DFT (r2SCAN) predicts that TiRuAl2 in F-43m, No. 216 has a calculated minimum direct energy gap of 0.62 eV.

r2SCAN+rVV10 predicts that Ca2HgAs2 in Cmc21 has a calculated minimum direct energy gap of 0.64 eV and a calculated E_g (with SOC) of 0.61 eV.

hybrid DFT (HSE06) gives Na4ZnP6O18·6H2O in P-1, No. 2 a calculated minimum direct energy gap of 7.15 eV and a calculated E_g (with SOC) of 7.15 eV.

hybrid DFT (HSE06) gives Na2PtS2 in Cmc21, No. 36 a calculated minimum direct energy gap of 2.80 eV, a calculated E_g (with SOC) of 2.26 eV and a calculated lowest direct energy gap with spin–orbit effects of 2.71 eV.

hybrid DFT (HSE06) predicts that InTi2Cl8 in C2/m has a calculated minimum direct energy gap of 0.30 eV.

hybrid DFT (HSE06) predicts that PbAuF4 in P-1, No. 2 has a calculated minimum direct energy gap of 2.51 eV, a calculated E_g (with SOC) of 2.56 eV and a calculated lowest direct energy gap with spin–orbit effects of 2.56 eV.

hybrid DFT (HSE06) gives BaSrLaNbO6 in P222, No. 16 a calculated minimum direct energy gap of 4.65 eV and a calculated E_g (with SOC) of 4.64 eV.

r2SCAN+U+rVV10 predicts that CrP5O15 in Pc, No. 7 has a calculated minimum direct energy gap of 0.25 eV.